* C4H6F4Li2N2O11S4 (P-1, no. 2): r2SCAN+rVV10 shifted to the HSE06 gap threshold energy for direct absorption of 1 per micrometer 5.80 eV, calculated E_onset − E_g 0.49 eV, threshold energy for direct absorption of 10 per micrometer 6.13 eV, 589 nm absorption coefficient due to k-conserving transitions 0.00 per μm, theoretical maximum power conversion efficiency of a 0.5 μm thick solar cell from direct absorption 0.0 %